Calculated properties

Crystal & Space group & Method & Mean atomic volume [A^3/atom] \\
\hline
HfS$_3$ & No. 11 & HSE06+D3 & 19.6 \\